r2SCAN on HSE06 geometries run on bixbyite In2O3 [Ia-3], Al on In's site next to N on O's site, charge +2, spin 1/2, on the In site with 6 O at a mean 2.19 Å, about C1 symmetry, nucleus: In with 5 O at 2.16 to 2.19 Å and 1 N at 2.53 Å, 2.53 Å from the atom with the most spin finished: CQ(¹¹⁵In) = 146 MHz, integrated spin magnetization in the atom's Voronoi volume = -0.004 electrons